First-principles data

According to MACE-MPA-0 (machine-learned potential), C1 Mo1 Ti2 [No. 12] (remark: without LO-TO splitting) has a top zone-centre optical mode of 583 1/cm.
According to r2SCAN, Ti1 W1 [No. 11] has an a-axis lattice constant of 2.767 angstrom, a b lattice parameter of 4.487 angstrom, a c-axis lattice parameter of 5.282 angstrom, a D_calc of 11.95 g/cm^3, a ⟨dNN⟩ of 2.713 angstrom and a lattice angle β of the conventional cell of 100.8 degrees.